Simulation summary

r2SCAN predicts that a platinum-for-tantalum substitution in L12 TaRh3 (1 out of 8) has a unit-cell parameter a of 3.862 Å, a mean distance between the dopant and its 12 nearest neighbours of 2.738 Å and a volumetric strain based on volume per atom of -0.108 %. r2SCAN predicts that the (11-20) surface plane of titanium(II) sulfide (TiS) [P63/mmc, No. 194] (4.8 Å slab) has a mean nearest-neighbour distance of 2.377 Å, a vertical distance between the film's topmost and bottommost nuclei of 3.566 Å and a smallest interatomic separation of 2.329 Å. r2SCAN0 gives neutral antisite arsenic on the indium sublattice (site 5 of 6) in In6GaAs5Sb2 [Cm, No. 8] (42 atoms/cell) a calculated largest gap near E_F of 0.306 eV and a calculated gap between the highest occupied and lowest unoccupied levels of 0.306 eV. PET-OMat-S (machine-learned potential) gives Fe4Co4Ni5 [I4/m, No. 87] an elastic stiffness constant C44 of 117.6 GPa, a Poisson's ratio (Voigt–Reuss–Hill average) of 0.314, a polycrystalline longitudinal sound velocity of 5.769 km/s, a transverse sound velocity v_t of the polycrystalline aggregate of 3.005 km/s and a Debye temperature derived from elastic moduli of 448.7 K. PBEsol predicts that a tantalum-for-vanadium substitution in A15 V3Pt (1 out of 24) has a substitutional energy of 0.20 eV. LDA predicts that P substituting for S (site 3 of 4) in Ti2Sn2S5Se3 [Cm] (1 in 10) (remark: doubtful: it includes the strain energy of another functional's geometry) has a substitutional energy of 1.99 eV. GW (G0W0@HSE06) predicts that rhombohedral BiAlO3 has a calculated largest gap near E_F of 4.328 eV and a calculated gap between the highest occupied and lowest unoccupied levels of 4.328 eV. vdW-DF2 predicts that an indium-for-aluminum substitution (next to 12 Al) in AuAl7 [Fm-3m, No. 225] (1 out of 56) has a substitutional energy of 1.11 eV. r2SCAN gives a sheet of ordered Ga0.5Al0.5Se0.5S0.5 [P-3m1, No. 164] (1 layer thick) a calculated bandgap of 2.44 eV. r2SCAN+SOC gives the IrAl6Si2(10-10) surface [P-62m, No. 189] (5.8 Å slab) a surface energy σ of 0.93 J m⁻². r2SCAN gives Au7CuAl2 [I4/mmm] a unit-cell parameter a of 4.179 Å, a length of lattice vector c of 20.04 Å, a D_calc of 14.20 g cm⁻³, a mean nearest-neighbour distance of 2.643 Å and a smallest interatomic separation of 2.591 Å. DD-PBE0 predicts that neutral antisite sulfur on the selenium sublattice in SrGa2S2Se2 [Cccm, No. 66] (42 atoms/cell) has a calculated largest gap near E_F of 3.544 eV and a calculated gap between the highest occupied and lowest unoccupied levels of 3.544 eV. HSE06+D3 gives a sheet of YBiO2I2 [P4mm, No. 99] (2-layer stack) a calculated bandgap of 2.31 eV. HSEsol gives CsSe3 [P-1] a calculated bandgap of 1.93 eV. LDA gives Ta6W5Al [Immm, No. 71] (remark: doubtful: it includes the strain energy of another functional's geometry) a heat of formation of -0.10 eV per atom. r2SCAN predicts that the Ti2Ni(100) surface [I4/mmm, No. 139] (13.4 Å slab) has a mean density of states in a window of roughly ±0.2 eV centred on E_F of 0.876 states/eV per atom.